DFT results

crystal  symmetry  case  theory  remark  result
Ca2Co3Au  R-3m  -  vdW-DF-C09  -  ΔEf -0.1 eV/atom
BiSbS3  Pmn21  -  SevenNet-0+D3(BJ) (machine-learned potential)  -  mean atomic volume 23 A^3/atom
BaPtTlSn2  Imm2  -  DFT (PBEsol)  -  lowest ω_opt(Γ) (< 0 if imaginary) 43.98 1/cm
V5Au  Cmmm  -  HISS  -  calculated band gap 0.0 eV
ordered In0.25Al0.75P  P3m1  applied [0001]–[1-100] shear of +6.75%  DFT (PBEsol)  -  static k value 11
Al4NP2As  Pm  -  PET-MAD-S 1.6 (machine-learned potential)  -  lowest ω_opt(Γ) (< 0 if imaginary) 103.0 1/cm
Ta2Pd  P4/nmm  -  vdW-DF3-opt2  -  mean atomic volume 17 A^3/atom
LaAu5  P4/mmm  -  PET-OMAD-S (machine-learned potential)  -  mean atomic volume 20 A^3/atom
Y2HfP3  P-3m1  -  DFT (PBEsol)  -  calculated band gap 0.0 eV
RuPdAlGa  Pmmm  -  DFT (r2SCAN)  -  ΔEf -0.7 eV/atom
In4Co4BiSb3  P-43m  -1% uniaxial strain along [110]  DFT (r2SCAN)  -  mean atomic volume 20 A^3/atom
ordered SrCdSi0.25Ge0.75  I4mm  -  DFT (PBEsol)  -  mean atomic volume 25 A^3/atom
TiMo2Se6  P3m1  -  rVV10  without LO-TO splitting  highest optical phonon frequency at Γ 319 1/cm
Sc3InN4  Pm-3m  -  DFT (PBEsol)  -  calculated band gap 0.4 eV
SrTiSb  I4/mmm  +0.5% biaxial strain parallel to (110)  DFT (r2SCAN)  -  mean atomic volume 28 A^3/atom
ScTiIn  Cmcm  -  PET-OMat-S (machine-learned potential)  -  mean atomic volume 21 A^3/atom
ordered Si0.5Ge0.125Sn0.375  Cm  -3% strain applied along the [100] axis  v2-sregTM  -  DOS within ~0.2 eV of EF 0.030 states/eV per atom
ordered AlI0.5Br0.5  C2/m  -  rVV10  -  calculated band gap 0.2 eV
beta-yttrium trialuminide  -  -  DFT (r2SCAN)  -  mean atomic volume 19 A^3/atom
Al2LaZn3  P6/mmm  -  MS2  doubtful: it includes the strain energy of another functional's geometry  ΔEf -0.3 eV/atom
SrBa2Br5Cl  Cm  -  AM05  doubtful: it includes the strain energy of another functional's geometry  ΔEf -2.3 eV/atom
Ga2B4As3Sb3  P3m1  -  DFT (PBEsol)  -  GH 67.30 GPa; polycrystalline Young's modulus (Hill) 162.7 GPa; elastic tensor component C11 189.1 GPa; elastic tensor component C12 45.51 GPa; elastic tensor component C13 37.79 GPa
Ta3Nb2Au  P4/mmm  -  MS0  -  DOS within ~0.2 eV of EF 0.888 states/eV per atom
ordered PbSe0.8Te0.2  R3m  -  BEEF-vdW  -  me* 0.45 mₑ
Ru2Pt3Ag  P4/mmm  -  r2SCAN-L  -  ΔEf 0.0 eV/atom
K2LiOCl  P4/mmm  -  MS0  -  me* 0.48 mₑ
LaYNi8Ge2  Immm  -  DFT (PBEsol)  -  mean atomic volume 14 A^3/atom
chalcopyrite ZnGeSb2  -  +1.5% biaxial strain parallel to (001)  revPBE0  -  strain energy Es 4.289 meV per atom; avg. in-plane stress (+ = tension) 1.326 GPa
TaW5Nb2  I4/mmm  -  DFT (r2SCAN)  -  DOS within ~0.2 eV of EF 0.459 states/eV per atom
ordered Ba2Si0.5Ge0.5O4  Pmn21  -  optB88-vdW  -  calculated direct gap Eg,dir 4.430 eV
Ti2B  R3m  -  MACE-MPA-0 (machine-learned potential)  -  ΔEf -0.4 eV/atom
ordered AuBr0.5I0.5  P-421m  -0.5% strain applied along the [110] axis  GW (G0W0@HSE06)  -  calculated direct gap Eg,dir 2.793 eV